Calculated properties

We ran HSE06 on r2SCAN geometries on an O atom (bonded to 1 Ga and 2 Zn; 3.82 Å from the defect) at an O vacancy (charge +2; the missing O was bonded to 2 In, 1 Ga and 1 Zn; nearest metals Zn at 1.9 Å, Ga at 2.0 Å, In at 2.3 Å, In at 3.1 Å and In at 3.6 Å) in low-density amorphous InGaZnO4 (5.24 g/cm³) (remark: such values missed their lab check; a learned potential made the glass; includes a lasting rearrangement of the glass) and found that its quadrupole coupling C_Q of ¹⁷O is 4.23 MHz.